Compound  Space group  Functional  Effective mass of electrons [m_e]
Al3PAsSb  No. 156  r2SCAN+SOC  0.34